With ωB97X-D3(BJ), we obtain for gaseous WO2(OMe)2⁺ (doublet, cation of: dimethoxodioxotungsten) a maximum Hirshfeld atomic spin population among the single-atom O ligands at the W centre of 0.87 and a sum of Hirshfeld atomic spin populations within each methoxy group of 0.